FeIrGa (space group C2/m, #12) / r2SCAN+rVV10 / E_f: -0.30 eV/atom
RbLiFe2O4 (space group P21) / r2SCAN+U / E_f: -1.83 eV/atom